Simulation summary

[r²SCAN+rVV10] tetragonal CdSnAs2(100) grown on tetragonal CdSnP2(100), coincidence cell 2: interface separation work (W_sep) = 1.58 J/m2, shortest interatomic distance across the interface = 2.52 angstrom, interfacial dipole = -0.12 eV
[r²SCAN+rVV10] TiAl(101)/BaF2(111) stack (remark: this method failed a lab check: a work of adhesion's change between two substrates): work of interfacial separation per unit area = 0.74 J/m2, work of adhesion (limited to the metal's work of cohesion) = 0.74 J/m2, wetting angle = 130 °
[r²SCAN+rVV10] β-Ta2N(10-10) grown on orthorhombic AlGaN2(100) [wurtzite (11-20)] (remark: this method failed a lab check: work of separation): interface separation energy = 3.75 J/m2
[r²SCAN+rVV10] tetragonal Sr4P2O(001) grown on cubic MgTe2(100): interface separation energy = 1.49 J/m2, shortest interatomic distance across the interface = 2.52 angstrom, interfacial dipole = -1.12 eV
[r²SCAN+rVV10] P63/mmc Os(0001) on Cmcm Hf3AlN(001): interface separation energy = 4.78 J/m2, shortest interatomic distance across the interface = 2.46 angstrom, ΔΦ (film relative to the substrate) = 1.23 eV
[r²SCAN+rVV10] R-3m MgAl2Se4(0001) on Fm-3m BaSe(100): interface separation energy = 0.26 J/m2, shortest interatomic distance across the interface = 3.80 angstrom, interfacial dipole = 0.01 eV
[r²SCAN+rVV10] tetragonal Sr3Ti2O7(001) grown on cubic AlP(100): interface separation energy = 1.65 J/m2, shortest interatomic distance across the interface = 1.77 angstrom, interfacial dipole = -3.81 eV
[r²SCAN+rVV10] I-42d CdGeAs2(110) on Cmc21 BaMgF4(010): interface separation energy = 0.45 J/m2, shortest interatomic distance across the interface = 2.44 angstrom, interfacial dipole = 0.51 eV
[r²SCAN+rVV10] orthorhombic ScGe(111) grown on orthorhombic YF3(010) (remark: this method failed a lab check: work of separation): interface separation energy = 0.84 J/m2
[r²SCAN+rVV10] hexagonal TiB2(10-11) grown on bixbyite Tm2O3(110) (remark: this method failed a lab check: work of separation): interface separation energy = 1.52 J/m2
[r²SCAN+rVV10] tetragonal CdGeAs2(110) grown on tetragonal AlInAs2(100) [zincblende (110)]: interface separation work (W_sep) = 1.54 J/m2, shortest interatomic distance across the interface = 2.43 angstrom, interfacial dipole = -0.09 eV
[r²SCAN+rVV10] Pd(111)/RuSi(110) stack (remark: this method failed its lab check): work of interfacial separation per unit area = 4.00 J/m2, work of adhesion (limited to the metal's work of cohesion) = 3.78 J/m2, wetting angle = 0 °
[r²SCAN+rVV10] B1 TbTe(100) grown on orthorhombic Cr3C2(001): interface separation energy = 2.11 J/m2, shortest interatomic distance across the interface = 2.58 angstrom, ΔΦ (film relative to the substrate) = -1.48 eV
[r²SCAN+rVV10] tetragonal KAgO(110) grown on orthorhombic AlInN2(110) [wurtzite (10-10)]: interface separation energy = 0.99 J/m2, shortest interatomic distance across the interface = 2.30 angstrom, interfacial dipole = -3.23 eV
[r²SCAN+rVV10] bilayer LaTe3 (remark: this method failed a lab check: work of separation): separation work = 0.349 J/m2
[r²SCAN+rVV10] Pt(111)/BiOCl(001) stack (remark: this method failed a lab check: a work of adhesion's change between two substrates): work of interfacial separation per unit area = 0.49 J/m2, work of adhesion (limited to the metal's work of cohesion) = 0.49 J/m2, wetting angle = 140 °